Computed values

BaSrMo2O6 (P4/mmm), -3.6% biaxial strain in the (001) plane, other dimensions held
functional: PBEsol
⟨d$_{NN}$⟩: 2.096 angstrom
distance from molybdenum to the closest atom in its first coordination shell: 1.923 angstrom
first-shell Mo bond distance (max.): 2.021 angstrom

titanium tin sulfide (TiSnS$_4$) (No. 156), (0001) plane strained biaxially by -2%
functional: PBE+D3(BJ)
calculated direct gap E$_g$,dir: 0.506 eV

GaAlAs2 (Cm)
functional: PBEsol
average of the 4 shortest interatomic distances from the As site: 2.456 angstrom

hafnium tungsten oxide (HfWO$_5$) (No. 6)
functional: r2SCAN
volume: 13 Å³ per atom

copper indium sulfide (No. 122), lattice parameters set to CuInSe$_2$ values
functional: LAK
calculated direct gap E$_g$,dir: 0.185 eV
experimental value: unstrained CuInS2 (chalcopyrite, I-42d): band gap 1.55 eV (direct)

scandium aluminum oxide (ScAl$_3$O$_6$) (No. 164), (0001) plane strained biaxially by -2%
functional: PET-MAD-S 1.6 (machine-learned potential)
volume: 9 Å³ per atom

manganese nickel phosphide (MnNiP) (No. 189), (0001) plane strained biaxially by +1.6%
functional: LDA
calculated band gap: 0.0 eV

NbTiN2 (P4/mmm), on the lattice of HfTiN2
functional: r2SCAN
Θ$_D$ (elastic): 722.6 K

molybdenum cobalt silicide (MoCoSi) (No. 189)
functional: PBE
calculated density: 7.979 g cm⁻³
⟨d$_{NN}$⟩: 2.379 angstrom
unit cell dimension a: 6.031 angstrom
cell length c: 3.626 angstrom
average of the 9 shortest interatomic distances from the Si site: 2.454 angstrom

B7 In1 N8 (No. 8)
functional: PET-OMAD-S+D3(BJ) (machine-learned potential)
remark: without LO-TO splitting
top zone-centre optical mode: 1458 cm-1

copper gallium oxide (No. 36), at 2.5 GPa
functional: revTPSS
calculated band gap: 0.0 eV
experimental value: CuGaO2 (delafossite) at ambient pressure: optical gap 3.6 eV (direct absorption edge)

ordered ZnS$_{0.5}$Te$_{0.5}$ (No. 160), +2.25% strain applied along the [0001] axis
functional: Stillinger-Weber (force field)
volume: 25 Å³ per atom